formula & space group & method & result \\
\hline
ZnCuZr2 & Fm-3m, cubic & PBEsol & net spin moment 0.00 μB per atom \\
RbAc2CuTeSe3 & Cmcm & PBEsol, harmonic & upper edge of the PBEsol phonon spectrum 185 1/cm; PBEsol frequency of the most unstable phonon mode (negative, or 0 if no mode is unstable) 0 1/cm; lowest non-acoustic phonon frequency at Γ using the PBEsol functional (negative values denote imaginary modes) 10 1/cm; PBEsol rubidium phonon band center 67 1/cm; mean force constant of Rb (PBEsol) 24 N/m \\